Q: What does MS2 give for BaNbMnBi2 [No. 119]?
A: The near-Fermi-level density of states (DOS, window half-width ≈ 0.2 eV) is 0.494 states/eV per atom, the spin polarisation near the Fermi level is -56.70 % and the highest spin magnetic moment among all atomic sites is 3.534 μ_B.

Task: estimate the DFT (PBEsol) result for Sn3C2Ge [No. 156] (under an applied pressure of 8 GPa).
Answer: near-Fermi-level density of states (DOS, window half-width ≈ 0.4 eV) 0.179 states/eV per atom